DFT results

Fe4NiCdO8 in R3m, in the unit cell of MgNiFe4O8; PBEsol (remark: doubtful); theoretical VBM–CBM gap 0.00 eV
B2 ScRu in Pm-3m; LDA (remark: without LO-TO splitting); highest-frequency Γ mode without LO–TO splitting 224 cm⁻¹
Ge2SbBiTe5 in P3m1; LDA; E_f -0.13 eV/atom
SnCd2MgO4 in Amm2, under uniaxial strain of +2% in the [010] direction; PBE+D3(BJ); hole effective mass (harmonic mean over directions) 0.726 m₀; strain energy Es 0.511 meV atom⁻¹; uniaxial stress σ (positive in tension) 1.116 GPa
ordered W0.75Mo0.25S0.75Se1.25 in P3m1; rSCAN; theoretical lowest direct band-gap energy E_dir 1.323 eV
ordered Cd0.5Mg0.375Zn0.125Te in I-4m2, external pressure of 1.5 GPa; HSE06@PBE; theoretical lowest direct band-gap energy E_dir 2.151 eV
CrCoB8 in C2/m; PBE; mass per unit volume 4.408 g/cm³; average nearest-neighbor distance ⟨dNN⟩ 1.787 angstrom; lattice constant a 7.113 angstrom; b-axis length 2.971 angstrom; unit-cell parameter c 7.106 angstrom; cell angle beta (conventional cell) 98.03 degrees
Pt in Fm-3m; GFN1-xTB (tight binding); elastic constant C11 198.4 GPa; elastic constant C12 191.2 GPa; elastic constant C44 -24.16 GPa [experiment: C11 347 GPa (fcc), C12 250.7 GPa (fcc, 298 K), C44 76.5 GPa (single crystal, 300 K)]
LaCa2SiP in P4mm; SevenNet-0 (machine-learned potential); G_VRH 7.91 GPa; Hill-averaged Young's modulus 22.07 GPa; elastic constant C11 53.76 GPa; elastic constant C12 16.48 GPa; elastic constant C13 32.57 GPa; elastic constant C33 48.69 GPa
Ir3TiSi3Ge in Pm; PBE; electronic DOS in a window of about ±0.2 eV centered on the Fermi energy 0.488 states/eV per atom
Nb2Ti7 in P-6m2, under uniaxial strain of +0.8% in the [0001] direction; PBE; lattice constant a 4.627 angstrom; unit-cell parameter c 8.468 angstrom; mass per unit volume 5.509 g/cm³; average nearest-neighbor distance ⟨dNN⟩ 2.717 angstrom; minimum first-shell coordination distance d_min of Ti 2.671 angstrom; maximum first-shell Ti–neighbour separation r_max 3.029 angstrom
GaInO3 in Cm, -1.5% (100) biaxial strain; PBE (remark: doubtful); hole effective mass (harmonic mean over directions) 3.040 m₀
willemite-II Si3N4 in I-43d, -1.5% biaxial strain in the (110) plane; PBEsol; strain energy Es 7.854 meV atom⁻¹; average in-plane stress (σxx + σyy)/2 (tensile > 0) -8.795 GPa
MoW2Si6 in C222, +6.75% shear deformation between [100] and [001]; PBE; strain energy Es 27.17 meV atom⁻¹; shear stress 9.462 GPa
Ba2ZrTe4 in I4/mmm, -1.6% biaxial strain in the (001) plane; PBEsol; lattice constant a 5.416 angstrom; unit-cell parameter c 17.48 angstrom; mass per unit volume 5.676 g/cm³; average nearest-neighbor distance ⟨dNN⟩ 2.957 angstrom; minimum first-shell coordination distance d_min of Zr 2.708 angstrom; maximum first-shell Zr–neighbour separation r_max 2.926 angstrom
Ti2Si3C3Sn2 in R3m; rev-vdW-DF2; E_f 0.32 eV/atom